Computed values

Al₂B₃P₄As (#160), -2% biaxial strain in the (0001) plane; HSE; theoretical E_gap 0.7 eV